| Formula | Space group | Case | Method | Result |
|---|---|---|---|---|
| Nb8Ir | Fmmm | (001) surface, 13.7 Å film | r²SCAN | work function 4.58 eV |
| CaPt₂In (101̄0) | P6₃/mmc, #194 | thickness t = 3.9 Å | r2SCAN+SOC | work function 3.41 eV |
| Zr₂PS₂ | R3̄m, #166 | Se dopant on a S site (SeS), site fraction 1/14 | LDA | density of states within about 0.4 eV of the Fermi level 0.344 states/eV per atom |
| LiFeCl₄ (100) | I4̄, #82 | thickness t = 8.4 Å | LDA | ionization energy 7.25 eV |
| ScCu9In2 | C2/m | neutral Cu-on-In antisite, 36-atom cell, from the pure elements | PBEsol | formation energy 0.62 eV |
| Zr₂Ni₇ (001) | C2/m, #12 | thickness t = 17.9 Å | HSE06 | density of states within about 0.2 eV of the Fermi level 0.532 states/eV per atom |
| La₂InGe₂ | P4/mbm, #127 | - | MACE-MPA-0 (machine-learned potential) | shear modulus (Hill average) 31.80 GPa; Young's modulus (Hill average) 81.31 GPa; elastic constant C11 77.94 GPa; elastic constant C12 42.62 GPa; elastic constant C13 51.04 GPa; elastic constant C33 122.8 GPa |
| TaAu₅ (110) | C2/m, #12 | thickness t = 11.1 Å | r²SCAN | mean distance to the nearest neighbour 2.736 Å; distance between the film's outermost nuclei 10.19 Å; shortest distance between two atoms 2.649 Å |